The reaction Ge2H6(g) + Cl* → GeH3* + GeH3Cl(g) (exchange with a surface group; the two bonds swap partners) at a surface Sn atom next to Ge on Ge(001)-(2×1)-Cl surface (2.56 nm² simulation cell) was studied in RPBE//r²SCAN+rVV10 (remark: not checked against measurements; other bonds change too), where its highest minimum-to-saddle barrier equals 1.35 eV, its TS energy vs. separated reactants equals 1.98 eV, its backward barrier, largest climb from a minimum to a saddle equals 1.29 eV and its overall energy barrier including desorption (largest rise from any state to a later one) equals 1.98 eV.

The etch step (*N)2(*NH)SiCl + HCl(g) → (*N)(*NH)SiCl2 + *NH (HCl breaking the Si-N back bond (to *N)) on β-Si₃N₄(0001) surface with 6.0 NH₂ groups and 6.0 NH groups per nm² (lateral cell size: 1.50 nm²) was studied in r²SCAN+rVV10 (remark: this method missed its lab check on barriers; a higher saddle may lie on the way; a proton is already shared or passed in the adsorbed state; the saddle covers only part of the step), where its activation energy from the adsorbed state equals 3.09 eV.

Within RPBE//r²SCAN+rVV10, the reaction O-InMe(dmp)* + H2O → O-In(OH)(dmp)* + CH4 (co-reactant's ligand exchange; following O-H* + InMe2(dmp) → O-InMe(dmp)* + CH4; the grafted In is bonded to two OH of the surface; dmp = 3-dimethylaminopropyl) on hydroxylated rutile-phase SnO₂(110) bearing 4.7 terminal and 4.7 bridging OH groups per nm² (1.29 nm² simulation cell) (remark: r2SCAN+rVV10 missed its lab check on barriers; a higher saddle may lie on the way; a lower path may exist; sensitive to the slab's thickness) is found to have an activation energy from the adsorbed state of 1.55 eV, a TS energy vs. separated reactants of 1.25 eV and an Ea,rev (from adsorbed products) of 2.01 eV.

Within HSE06-D3(BJ)//r²SCAN+rVV10, the reaction GeH3Cl(g) → GeH3* + Cl* (dissociative adsorption; GeH3 goes to the Si rest atom and Cl to the Si adatom) at an adatom and the nearest rest atom (bare Si and bare Si) on clean Si(111)-2×2 with adatoms (1.54 nm² cell) (remark: r2SCAN+rVV10 missed its lab check on barriers) is found to have an activation energy from the adsorbed state of 0.47 eV, a TS energy vs. separated reactants of 0.00 eV, a reverse reaction barrier of 2.74 eV and an overall barrier height, largest energy difference between any state and a later, higher one of 0.47 eV.

Within r²SCAN+rVV10, the etch step (*O)SiF3 + HCl(g) + NH3(g) → *OH + NH3(g) + SiClF3(g) (HCl breaking the last Si-O back bond, with NH3 as the proton's relay; once the site has reacted with 2 HF) on amorphous SiO2 with 4.1 OH per nm² (at the Si that starts bonded to F at 1.56, F at 1.57, F at 1.57 and O at 1.60 Å, whose 1.60 Å bond breaks, 1.45 nm² cell) (remark: this method missed its lab check on barriers; a barrierless path may exist; a higher saddle may lie on the way; a proton is already shared or passed in the adsorbed state; one patch of a glass that a learned potential made; one site of one small amorphous model; the saddle covers only a later part of the step; the surface is metastable, as it has a lower form) is found to have an activation energy from the adsorbed state of 1.33 eV and an overall energy barrier (largest increase from any state to a subsequent one, including desorption) of 2.20 eV.

The reaction O-SnBr3* + H2O → O-SnBr2(OH)* + HBr (co-reactant's ligand exchange; following O-H* + SnBr4 → O-SnBr3* + HBr; the grafted Sn is bonded to one O and one OH of the surface) on hydroxylated bixbyite In₂O₃(111) with 3.4×10¹⁴ cm⁻² bridging OH groups (1.78 nm² simulation cell) was studied in HSE06-D3(BJ)//r²SCAN+rVV10 (remark: r2SCAN+rVV10 missed its lab check on barriers; a higher saddle may lie on the way; a lower path may exist; the barrier may be largely the molecule's release from another site), where its activation energy from the adsorbed state equals 1.57 eV, its TS energy vs. separated reactants equals 0.54 eV, its Ea,rev (from adsorbed products) equals 0.08 eV and its overall energy barrier including desorption (largest rise from any state to a later one) equals 1.86 eV.

The etch step (*Ge)2(*GeH)GeH + H2O(g) + H2O(g) → (*Ge)2GeH(OH) + *GeH2 + H2O(g) (H2O breaking the Ge-Ge dimer bond, with a second H2O as the proton's relay) on dimerized Ge(100)-(2×1) with one terminal Ge-H bond per dimer atom (lateral cell size: 1.28 nm²) was studied in HSE06-D3(BJ)//r²SCAN+rVV10 with a ωB97M-V cluster correction (remark: r2SCAN+rVV10 missed its lab check on barriers), where its activation energy from the adsorbed state equals 1.37 eV and its overall energy barrier (largest increase from any state to a subsequent one, including desorption) equals 1.37 eV.

Within rev-vdW-DF2//r²SCAN+rVV10, the reaction GaCl3(g) → GaCl2* + Cl* (dissociative adsorption; GaCl2 goes to the Ga atom and Cl to the As atom) at two top atoms that face each other across a trough (bare Ga and bare As) on clean GaAs(110) (1.35 nm² cell) (remark: r2SCAN+rVV10 missed its lab check on barriers; a higher saddle may lie on the way) is found to have an activation energy from the adsorbed state of 2.01 eV, a TS energy vs. separated reactants of 0.01 eV and a reverse reaction barrier of 0.65 eV.

The reaction WF5* → WF4* + F* (further dissociation; following WF6 → WF5* + F*; the grafted W is bonded to two O of the surface) on bare monoclinic HfO2(-111) (1.31 nm² cell) was studied in RPBE//r²SCAN+rVV10 (remark: not checked against measurements; the saddle may be that of another motion), where its activation energy Ea equals -0.16 eV, its reverse reaction barrier equals 1.04 eV and its overall barrier height, largest energy difference between any state and a later, higher one equals 0.00 eV.

Within HSE06-D3(BJ)//r²SCAN+rVV10, the reaction AsH3(g) → AsH2* + H* (dissociative adsorption; AsH2 goes to the Ga atom and H to the As atom) at two bonded surface atoms (bare Ga and bare As) on bare In₀.₅Ga₀.₅As(110) surface (1.46 nm² simulation cell) (remark: r2SCAN+rVV10 missed its lab check on barriers; one random arrangement of the alloy) is found to have an activation energy from the adsorbed state of 1.20 eV, a TS energy vs. separated reactants of 0.43 eV and a reverse reaction barrier of 0.84 eV.

Within HSE06-D3(BJ)//r²SCAN+rVV10, the reaction (O)2Ti(OiPr)2* + H2O → (O)2Ti(OH)(OiPr)* + iPrOH (co-reactant's ligand exchange; following O-H* + Ti(OiPr)4 → O-Ti(OiPr)3* + iPrOH and then O-H* + O-Ti(OiPr)3* → (O)2Ti(OiPr)2* + iPrOH; the grafted Ti is bonded to two O of the surface) on hydroxylated anatase-phase TiO₂ (001), terminal OH site density 4.7 per nm² (1.28 nm² simulation cell) (remark: r2SCAN+rVV10 missed its lab check on barriers) is found to have an activation energy from the adsorbed state of 0.41 eV, a TS energy vs. separated reactants of -0.16 eV, an Ea,rev (from adsorbed products) of 0.21 eV and an overall energy barrier including desorption (largest rise from any state to a later one) of 0.90 eV.

The etch step F2(g) → F (on a further Ge and a further Si) + F (on the site's neighbour Si), with the surface's Ge-Si parted (the first reaction of F2 near the Ge-Si back bond of (*Ge)(*Si)(*SiF)GeF) on (100) surface of Si₀.₅Ge₀.₅ in the 2×1 reconstruction with one F at each end of every dimer (at a site with one Ge that starts bonded to F at 1.75, Si at 2.40, Si at 2.47 and Ge at 2.44 Å, 1.22 nm² cell) was studied in r²SCAN+rVV10 (remark: this method missed its lab check on barriers; another bond may react more easily; one random arrangement of the alloy; the saddle may be that of another motion), where its activation energy from the adsorbed state equals 0.07 eV, its ETS (relative to separated reactants) equals -0.16 eV, its activation energy of the reverse reaction equals 6.55 eV and its ΔE‡_overall (maximum of Ej − Ei with state j after state i) equals 0.07 eV.

The ligand transfer F* + AlCl3 → Cl* + AlFCl2, which hands Cl to a top Mg atom (originally bonded to 5 F) on MgF₂(110) facet (in-plane supercell area: 1.58 nm2) was studied in ωB97M-V//r²SCAN+rVV10 (remark: r2SCAN+rVV10 missed its lab check on barriers; no saddle was found; the ligand ends on another atom), where its activation energy from the adsorbed state equals 2.52 eV.

Within HSE06-D3(BJ)//r²SCAN+rVV10, the etch step CF3I(g) → CF3 (on 1 O) + I (on 2 Ga), with the surface's Ga-O formed, and Ga-O and Ga-O parted (CF3I breaking its C-I bond) on clean (010) face of beta-Ga₂O₃ (lateral cell size: 1.37 nm²) (remark: not checked against measurements; its electronic state is in doubt; the surface is metastable, as it has a lower form) is found to have an activation energy from the adsorbed state of 1.81 eV, an ETS (relative to separated reactants) of 0.86 eV and an activation energy of the reverse reaction of 4.34 eV.

The etch step *RuCl2 + *Cl → RuCl3(g) (the Ru is an adatom, and takes Cl from the terrace) on RuAl(110) with 4.0 Cl per nm² on its terrace (in-plane supercell area: 1.00 nm2) was studied in r²SCAN+rVV10 (remark: not checked against measurements; its electronic state is in doubt; r2SCAN+rVV10's magnetism here may be an artefact), where its energy barrier equals 0.96 eV and its Ea,rev (from an intermediate) equals 0.21 eV.

Within r²SCAN+rVV10, the reaction Si-C + HBr → Si-Br + H-C of one molecule with one Si-C bond in amorphous SiC:H dielectric whose H atomic fraction is 42% (represented by Si₄₀C₄₄H₆₀) (at one 1.9 Å bond chosen for a low-lying TS, where the attacked Si has 4 C neighbors and the leaving C has 4 Si, at 84°, 104° and 136° to the bond) (remark: barely checked against measurements; the glass is a bond-switching model; probably about 0.2 eV too low, to judge by coupled cluster on molecules; the highest of 2 saddles; the molecule is no longer intact at the start) is found to have a barrier to reaction from the molecule's energetically most favourable state beside the bond of 0.52 eV.

Within HSE06-D3(BJ)//r²SCAN+rVV10, the reaction O-WF5* + H2O → O-WF4(OH)* + HF (co-reactant's ligand exchange; following O-H* + WF6 → O-WF5* + HF; the grafted W is bonded to one O of the surface) on hydroxylated α-Al₂O₃(0001) with 15.3 bridging OH per nm² (computational cell spanning 1.37 nm^2) (remark: r2SCAN+rVV10 missed its lab check on barriers) is found to have an activation energy from the adsorbed state of 1.09 eV and an energy of the transition state with respect to the infinitely separated reactants of 0.42 eV.

Within r²SCAN on r²SCAN+rVV10 geometries, the reaction Si-Si + H2S → Si-SH + H-Si of one molecule with one Si-Si bond in hydrogenated amorphous silicon, with 10% H (modelled as H12Si108) (at one 2.35 Å bond picked for a low transition state, with the attacked Si bonded to 4 Si, and the leaving Si to 4 Si at angles of 99°, 104° and 119° to the bond) (remark: barely checked against measurements; a learned potential made the glass; probably about 0.2 eV too low, to judge by coupled cluster on molecules; the highest of 2 saddles) is found to have a barrier to reaction from the molecule's energetically most favourable state beside the bond of 0.77 eV.

The reaction Si-N + HBr → Si-Br + H-N of one molecule with one Si-N bond in vitreous Hf₂Si₂O₅N₂ (at one 1.75 Å bond picked for a low transition state and as typical, with the attacked Si bonded to 2 O and 2 N, and the leaving N to 3 Si at angles of 110° and 120° to the bond) was studied in PBE0-D3(BJ) on r²SCAN+rVV10 geometries (remark: barely checked against measurements; a learned potential made the glass; other bonds change too; probably about 0.2 eV too low, to judge by coupled cluster on molecules; the search is unsure in glasses with a metal; includes the molecule's move from another atom, where it may react more easily; the attacked bond doesn't fully break; a higher saddle may lie on the way), where its barrier to reaction from the molecule's energetically most favourable state beside the bond equals 0.40 eV.

Within RPBE//r²SCAN+rVV10, the ligand transfer F* + SiCl4 → Cl* + SiFCl3, which hands Cl to a top La atom (originally bonded to 9 F) on LaF₃(0001) facet (in-plane supercell area: 1.33 nm2) (remark: r2SCAN+rVV10 missed its lab check on barriers; other bonds change too) is found to have an activation barrier from the start of the path of 0.68 eV.

Within ωB97M-V//r²SCAN+rVV10, the reaction Ga(C2H5)3(g) → Ga(C2H5)2* + C2H5* (dissociative adsorption; Ga(C2H5)2 goes to the Sb atom and C2H5 to the Al atom) at two bonded surface atoms (bare Al and bare Sb) on clean AlSb(110) (1.61 nm² cell) (remark: r2SCAN+rVV10 missed its lab check on barriers) is found to have an activation energy from the adsorbed state of -0.01 eV, a TS energy vs. separated reactants of -1.32 eV, a reverse reaction barrier of 0.49 eV and an overall barrier height, largest energy difference between any state and a later, higher one of 0.00 eV.

The reaction Bi (adatom) + Si (top layer) → Bi (top layer) + Si (adatom) (an adatom's exchange into the top layer) on clean Si(001)-2×1 (2.36 nm² cell) was studied in r²SCAN+rVV10 (remark: not checked against measurements), where its activation energy Ea equals 1.34 eV and its reverse reaction barrier equals 1.46 eV.

The reaction CH3* + H* → CH4(g) (recombinative desorption) at two neighbouring top atoms (C-CH3 and C-H) on otherwise H-covered diamond(111) (computational cell spanning 0.88 nm^2) was studied in HSE06-D3(BJ)//r²SCAN+rVV10 (remark: r2SCAN+rVV10 missed its lab check on barriers; a spin crossing wasn't calculated), where its Ea equals 3.89 eV.

The reaction Si-O + H2 → Si-H + H-O of one molecule with one Si-O bond in vitreous Zn₂SiO₄ (at the bond with the most stable TS found) was studied in PBE0-D3(BJ) on r²SCAN+rVV10 geometries (remark: barely checked against measurements; a learned potential made the glass; probably about 0.2 eV too low, to judge by coupled cluster on molecules; the search is unsure in glasses with a metal; reducing the cations instead may be far more favourable; a higher saddle may lie on the way; includes the molecule's move from another atom, where it may react more easily), where its barrier to reaction from the molecule's energetically most favourable state beside the bond equals 1.23 eV.

The reaction O-H* + SiH2Cl2 → O-SiH2Cl* + HCl (first ligand exchange) on a-InGaZnO₄ at a surface coverage of 6.9 OH/nm² (computational cell spanning 1.16 nm^2) was studied in rev-vdW-DF2//r²SCAN+rVV10 (remark: r2SCAN+rVV10 missed its lab check on barriers; a higher saddle may lie on the way; one patch of a glass that a learned potential made), where its activation energy from the adsorbed state equals 0.60 eV, its energy of the transition state with respect to the infinitely separated reactants equals -0.34 eV, its activation barrier for the reverse reaction, starting from the adsorbed products equals 0.56 eV and its overall energy barrier including desorption (largest rise from any state to a subsequent one) equals 0.60 eV.

Within RPBE//r²SCAN+rVV10, the reaction SiH2Cl2(g) + H* → SiH2Cl* + HCl(g) (exchange with a surface group; the molecule's Cl atom bonds to the surface group's H atom, and the rest of the molecule stays on the surface) at a surface In atom on H-covered InN(0001) (H on three top atoms in four, 1.30 nm² cell) (remark: not checked against measurements; other bonds change too) is found to have an activation barrier from an intermediate of 1.22 eV, a TS energy vs. separated reactants of 1.00 eV, a reverse reaction barrier measured from an intermediate of 0.74 eV and an overall energy barrier including desorption (largest rise from any state to a later one) of 1.22 eV.

The etch step (*N)(*O)2Si(NH2) + HF(g) + NH3(g) → (*N)(*O)2SiF + NH3(g) + NH3(g) (HF replacing NH2, with NH3 as the proton's relay) on amorphous Si2N2O with 1.7 NH2, 3.4 OH and 3.4 NH per nm² (at the Si that starts bonded to O at 1.63, O at 1.64, N at 1.71 and N at 1.72 Å, whose 1.71 Å bond breaks, 1.18 nm² cell) was studied in HSE06-D3(BJ)//r²SCAN+rVV10 (remark: r2SCAN+rVV10 missed its lab check on barriers; a higher saddle may lie on the way; a proton is already shared or passed in the adsorbed state; its edge-sharing tetrahedra may be unusually reactive; one patch of a glass that a learned potential made; one site of one small amorphous model; other bonds change too; the saddle covers only a later part of the step; the saddle may be that of another motion; the surface is metastable, as it has a lower form), where its activation energy from the adsorbed state equals 0.47 eV.

The ligand transfer F* + NbCl5 → Cl* + NbFCl4, which hands Cl to the added Zr atom (originally bonded to 6 F) on β-ZrF₄(100) with one added ZrF₄ unit (in-plane supercell area: 1.54 nm2) was studied in HSE06-D3(BJ)//r²SCAN+rVV10 (remark: r2SCAN+rVV10 missed its lab check on barriers; a higher saddle may lie on the way; a lower path may exist), where its activation energy from the adsorbed state equals 0.35 eV, its ETS relative to the separated reactants equals -0.69 eV, its reverse activation barrier relative to the adsorbed products equals 0.40 eV and its overall barrier including desorption (largest rise from any state to a later one) equals 1.15 eV.

Within r²SCAN+rVV10, the reaction O-H* + O-AlEt2* → (O)2AlEt* + C2H6 (later ligand exchange; following O-H* + AlEt3 → O-AlEt2* + C2H6; the grafted Al is bonded to one O and one OH of the surface) on hydroxylated hexagonal-phase La₂O₃ (0001) (OH coverage = 10.0 nm⁻²) (1.20 nm² simulation cell) (remark: this method missed its lab check on barriers; may be largely strain; other bonds change too) is found to have an activation energy Ea of 1.09 eV and an Ea,rev (from adsorbed products) of 1.87 eV.

The reaction Si-O + HF → Si-F + H-O of one molecule with one Si-O bond in amorphous La2Si2O7 (at one 1.61 Å bond picked as typical, with the attacked Si bonded to 4 O, and the leaving O to 1 Si and 3 La at angles of 94°, 96° and 145° to the bond) was studied in r²SCAN+rVV10 (remark: barely checked against measurements; a learned potential made the glass; other bonds change too; probably about 0.2 eV too low, to judge by coupled cluster on molecules; the search is unsure in glasses with a metal; includes the molecule's move from another atom, where it may react more easily; the attacked bond doesn't fully break), where its barrier to reaction from the molecule's energetically most favourable state beside the bond equals 1.21 eV.

Within rev-vdW-DF2//r²SCAN+rVV10, the reaction H2O(g) → OH* + H* (dissociative adsorption; OH goes to the Ga atom and H to the Sb atom) at two bonded surface atoms (bare Ga and bare Sb) on bare GaSb(110) surface (1.58 nm² simulation cell) (remark: r2SCAN+rVV10 missed its lab check on barriers) is found to have an activation energy from the adsorbed state of 1.42 eV, a TS energy vs. separated reactants of 0.75 eV and a reverse reaction barrier of 0.66 eV.

Within RPBE//r²SCAN+rVV10, the reaction BH3 → BH2* + H* (dissociative adsorption) on adsorbate-free Al(111) (1.10 nm² simulation cell) (remark: r2SCAN+rVV10 missed its lab check on barriers) is found to have an activation energy from the adsorbed state of 1.22 eV, a TS energy vs. separated reactants of 0.15 eV and a reverse reaction barrier of 0.34 eV.